Simulation summary

α-cristobalite SiO2(101) with 4.9 single silanols per nm², band of the O-H stretch of hydrogen-bonded OH2 bonded to La (one mode per cell) at the reacting site after the step La-O-H* + Hf(NMe2)4 → La-O-Hf(NMe2)3* + HNMe2 (earlier: LaCp3 binds at O-H and loses Cp as CpH, then H2O replaces the grafted group's Cp with OH, releasing CpH (twice)), 1.6 nm² cell by DFT (PBEsol) (remark: such values missed their lab check in r2SCAN+rVV10; another conformer than in r2SCAN+rVV10; other bonds also changed, which the equation doesn't show; the product may have lower forms) -> ν̃_harm 2867 cm^-1